Computed values

According to rigid-ion Morse (force field), CaAl2ZrO6 (R32) (remark: without LO-TO splitting) has a top optical phonon of 931 cm⁻¹. According to rev-vdW-DF2, ZnSn<sub>2</sub>CdO<sub>4</sub> (Imm2) (at 6 GPa) has a volume of 15 Å³ per atom. According to Stillinger-Weber (force field), Hg2STe (P3m1) (remark: without LO-TO splitting) has a top optical phonon of 329 cm⁻¹. At the LDA level, GaCdAg<sub>4</sub>La<sub>2</sub> (R-3m) shows a computed band gap of 0.0 eV. At the MACE-MPA-0 (machine-learned potential) level, FeNi<sub>3</sub> (R-3m) (under uniaxial strain of +1% in the [11-20] direction) shows an energy relative to the unstrained cell of 0.741 meV/atom and a uniaxial stress, positive in tension of 2.078 GPa. At the PBEsol level, SnMgCSe (R3m) shows a volume of 22 Å³ per atom. According to PBE, Zn<sub>4</sub>HgS<sub>5</sub> (R3m) has a computed band gap of 0.9 eV. At the PET-OMAD-S (machine-learned potential) level, Zr<sub>3</sub>Si<sub>3</sub>N<sub>8</sub> (R3) (remark: without LO-TO splitting) shows a top optical phonon of 878 cm⁻¹.